{"formula": "reaction Mo(PhMe)2* → Mo(cyclo[C(CH2)CHCHCHCHCH])(PhMe)* + H* on Mo(110) precovered with 1.1 PhMe per nm²", "case": "1.75 nm² cell", "xc": "optB88-vdW//rev-vdW-DF2", "remark": "the same calculation in rev-vdW-DF2 missed its lab check on clean surfaces' barriers; the barrier may be far too high, as the path may not begin at the reactant's lowest pose; any barrier to entering the layer is left out", "transition-state energy referenced to the vapor-phase reactant [eV]": -1.19}
{"formula": "reaction Ti(CH3)2Cp2* → Ti(CH3)2(Cp)* + (Cp)* on N/Ti-terminated TiN(100)", "xc": "RPBE//rev-vdW-DF2", "remark": "DFT didn't follow the whole path", "transition-state energy referenced to the vapor-phase reactant [eV]": 1.83}
{"formula": "hfac (hexafluoroacetylacetonate) H-loss step Ir(hfac)(CO)2* → Ir(CF3C(O)CC(CF3)O)(CO)2* + H* on Ir(111) precovered with 4.3 C2H5 per nm²", "case": "1.61 nm² cell, hfac: hexafluoroacetylacetonate", "xc": "optB88-vdW//rev-vdW-DF2", "remark": "the same calculation in rev-vdW-DF2 missed its lab check on clean surfaces' barriers; the barrier may be too high, as the path starts above the reactants' lowest state; any barrier to entering the layer is left out", "transition-state energy referenced to the vapor-phase reactant [eV]": -0.09}
{"formula": "decomposition of surface-bound Ru(CH2CHCHCH2)(CO)3 to surface-bound Ru(CH2CHCHCH)(CO)3 and H on Ru(0001) with 1.9 coadsorbed CH2CHCHCH2 per nm²", "case": "1.59 nm² cell", "xc": "RPBE//rev-vdW-DF2", "transition-state energy referenced to the vapor-phase reactant [eV]": -0.67, "transition-state energy relative to that on the clean surface, both referenced to the gas phase [eV]": 0.61}
{"formula": "the reaction Co(iPr-dad)2* → Co(CH3CH(CH3)NCHCNCH(CH3)CH3)(iPr-dad)* + H* on Si-terminated CoSi2(111) precovered with 2.0 N(CH3)2 per nm²", "case": "1.49 nm² cell, iPr-dad: 1,4-diisopropyl-1,4-diazabutadiene", "xc": "rev-vdW-DF2", "remark": "this method missed its lab check on clean surfaces' barriers; the barrier may be too high, as the path starts above the reactants' lowest state; any barrier to entering the layer is left out", "transition-state energy referenced to the vapor-phase reactant [eV]": -0.31}
{"formula": "the reaction Rh(EtCp)(cod)* → Rh(cod)* + (EtCp)* on Rh(211) precovered with 7.9 O per nm²", "case": "1.78 nm² cell, cod: 1,5-cyclooctadiene", "xc": "RPBE//rev-vdW-DF2", "remark": "any barrier to entering the layer is left out", "transition-state energy referenced to the vapor-phase reactant [eV]": 1.70}
{"formula": "dissociation of adsorbed HI into adsorbed H and I on Si-terminated TaSi2(10-12) precovered with 6.5 I per nm²", "case": "1.53 nm² cell", "xc": "RPBE//rev-vdW-DF2", "remark": "the barrier may be too high, as the path starts above the reactants' lowest state; the layer rearranges into a higher form than its reference, and a lower one may exist; the search may have missed a lower arrangement of the layer", "transition-state energy referenced to the vapor-phase reactant [eV]": 1.63, "transition-state energy relative to that on the clean surface, both referenced to the gas phase [eV]": 1.50}
{"formula": "reaction Ni(tmeda)Cl2* → Ni(CH3N(CH3)CH2CHN(CH3)CH3)Cl2* + H* on Al/Ni-terminated NiAl(110) precovered with 5.5 C2H5 per nm²", "case": "1.64 nm² cell, tmeda: tetramethylethylenediamine", "xc": "RPBE//rev-vdW-DF2", "remark": "the layer has a lower arrangement that the search missed; the layer rearranges into a higher form than its reference, and a lower one may exist; the search may have missed a lower arrangement of the layer; the barrier may be too low, as DFT didn't follow the whole path; only an estimate, as no saddle converged; may be bound too weakly, as this method favours another spin", "transition-state energy referenced to the vapor-phase reactant [eV]": 4.10, "transition-state energy relative to that on the clean surface, both referenced to the gas phase [eV]": 1.55}
{"formula": "reaction NiCp(NO)* → Ni(NO)* + (Cp)* on Ni/Si-terminated NiSi(111) precovered with 2.6 Si per nm²", "case": "1.16 nm² cell", "xc": "optB88-vdW//rev-vdW-DF2", "remark": "the same calculation in rev-vdW-DF2 missed its lab check on clean surfaces' barriers; the path may rise further; only an estimate, as no saddle converged", "transition-state energy referenced to the vapor-phase reactant [eV]": -1.03}
{"formula": "the reaction AlI3* → AlI2* + I* on Al/Co-terminated CoAl(110) precovered with 6.6 Cl per nm²", "case": "0.91 nm² cell", "xc": "RPBE//rev-vdW-DF2", "remark": "the saddle has no imaginary mode on a rigid slab; the layer rearranges into a higher form than its reference, and a lower one may exist; any barrier to entering the layer is left out", "transition-state energy referenced to the vapor-phase reactant [eV]": 1.10}
{"formula": "reaction Co(iPr-dad)2* → Co(CH3CH(CH3)NCHCNCH(CH3)CH3)(iPr-dad)* + H* on Co/Si-terminated CoSi(100) precovered with 3.8 I per nm²", "case": "1.56 nm² cell, iPr-dad: 1,4-diisopropyl-1,4-diazabutadiene", "xc": "optB88-vdW//rev-vdW-DF2", "remark": "the same calculation in rev-vdW-DF2 missed its lab check on clean surfaces' barriers; the search may have missed a lower arrangement of the layer; any barrier to entering the layer is left out", "transition-state energy referenced to the vapor-phase reactant [eV]": -1.75}
{"formula": "the reaction Ru(chd)(CO)3* → Ru(chd)(CO)2* + CO* on Al-terminated RuAl(100) precovered with 1.9 CH3CH(CH2)CH3 per nm²", "case": "1.61 nm² cell, chd: 1,3-cyclohexadiene", "xc": "rev-vdW-DF2", "remark": "this method missed its lab check on clean surfaces' barriers; any barrier to entering the layer is left out; DFT didn't follow the whole path", "transition-state energy referenced to the vapor-phase reactant [eV]": -1.10}
{"formula": "MoO2Cl2* → MoO2Cl* + Cl* over Si-terminated tetragonal MoSi2(112) in the presence of 6.5 CH3 per nm²", "case": "1.24 nm² cell", "xc": "RPBE//rev-vdW-DF2", "remark": "the layer has a lower arrangement that the search missed; the surface itself rearranges; the layer rearranges into a higher form than its reference, and a lower one may exist; may include a further rebuilding of the surface", "transition-state energy referenced to the vapor-phase reactant [eV]": 0.13, "transition-state energy relative to that on the clean surface, both referenced to the gas phase [eV]": 1.33}
{"formula": "reaction Al(CH3)2Cl* → Al(CH3)Cl* + CH3* on the Al/Ir termination of IrAl(110) precovered by F at 9.8 per nm²", "case": "1.02 nm² cell", "xc": "RPBE//rev-vdW-DF2", "remark": "the layer has a lower arrangement that the search missed; the barrier may be too high, as the path starts above the reactants' lowest state; the saddle has no imaginary mode on a rigid slab; the surface itself rearranges; the layer rearranges into a higher form than its reference, and a lower one may exist; the search may have missed a lower arrangement of the layer; may include a further rebuilding of the surface; an earlier saddle may be higher; further bonds break past the saddle", "transition-state energy referenced to the vapor-phase reactant [eV]": -0.51}
{"formula": "splitting of surface-bound AlH(CH3)2 into adsorbed Al(CH3)2 and one hydrogen adatom on the aluminum-terminated (110) face of Al3Ta precovered with 5.7 iodine atoms per square nanometer", "case": "1.4 nm² cell", "xc": "r2SCAN+rVV10//rev-vdW-DF2", "remark": "the same calculation in rev-vdW-DF2 missed its lab check on clean surfaces' barriers; any barrier to entering the layer is left out", "transition-state energy referenced to the vapor-phase reactant [eV]": -1.17}
{"formula": "SiH3CH3* → SiH2CH3* + H* over Si-terminated NbSi2(10-12) in the presence of 3.9 N(CH3)2 per nm²", "case": "1.53 nm² cell", "xc": "optB88-vdW//rev-vdW-DF2", "remark": "the same calculation in rev-vdW-DF2 missed its lab check on clean surfaces' barriers; the layer rearranges into a higher form than its reference, and a lower one may exist; any barrier to entering the layer is left out", "transition-state energy referenced to the vapor-phase reactant [eV]": 0.07}
{"formula": "surface reaction SiH2Cl2* → SiH2Cl* + Cl* over PtSi(011), Si-terminated, axes b < a < c, with a preadsorbed Pt density of 17.7 per nm²", "case": "1.58 nm² cell", "xc": "RPBE//rev-vdW-DF2", "remark": "the path may rise further; only an estimate, as no saddle converged; further bonds break past the saddle", "transition-state energy referenced to the vapor-phase reactant [eV]": 0.37}
{"formula": "the reaction SiH3N(CH3)2* → N(CH3)2* + SiH3* on Si-terminated IrSi(011) (axes b < a < c) precovered with 5.1 F per nm²", "case": "1.57 nm² cell", "xc": "rev-vdW-DF2", "remark": "this method missed its lab check on clean surfaces' barriers; the surface itself rearranges; any barrier to entering the layer is left out; only an estimate, as no saddle converged", "transition-state energy referenced to the vapor-phase reactant [eV]": -0.29}
{"formula": "reaction Ti(N(CH3)2)3(Cp)* → Ti(N(CH3)2)3* + (Cp)* on Si-terminated C54-TiSi2(111) precovered with 7.7 CH3 per nm²", "case": "1.82 nm² cell", "xc": "optB88-vdW//rev-vdW-DF2", "remark": "the same calculation in rev-vdW-DF2 missed its lab check on clean surfaces' barriers; the surface itself rearranges; only an estimate, as no saddle converged", "transition-state energy referenced to the vapor-phase reactant [eV]": 1.22}
{"formula": "reaction AlH3(N(CH3)3)* → AlH2(N(CH3)3)* + H* on Al-terminated Al3Ti(110) precovered with 7.1 Br per nm²", "case": "1.4 nm² cell", "xc": "optB88-vdW//rev-vdW-DF2", "remark": "the same calculation in rev-vdW-DF2 missed its lab check on clean surfaces' barriers; the layer has a lower arrangement that the search missed; the surface itself rearranges; the layer rearranges into a higher form than its reference, and a lower one may exist; the search may have missed a lower arrangement of the layer; may include a further rebuilding of the surface", "transition-state energy referenced to the vapor-phase reactant [eV]": -0.80}
{"formula": "the reaction SiH3N(CH3)2* → SiH2N(CH3)2* + H* on Ru/Si-terminated CsCl-type RuSi(110) precovered with 6.2 CO per nm²", "case": "0.97 nm² cell", "xc": "optB88-vdW//rev-vdW-DF2", "remark": "the same calculation in rev-vdW-DF2 missed its lab check on clean surfaces' barriers; the surface itself rearranges", "transition-state energy referenced to the vapor-phase reactant [eV]": -0.77, "transition-state energy relative to that on the clean surface, both referenced to the gas phase [eV]": 1.06}
{"formula": "SiCl4* → SiCl3* + Cl* on O-precovered, Si-terminated tetragonal WSi2(112) (2.4 O/nm²)", "case": "1.24 nm² cell", "xc": "rev-vdW-DF2", "remark": "this method missed its lab check on clean surfaces' barriers; the layer has a lower arrangement that the search missed; counts from the reactant's rearranged layer; the top may be too high, as its layer is in a higher form than the reactant's", "transition-state energy referenced to the vapor-phase reactant [eV]": 0.44}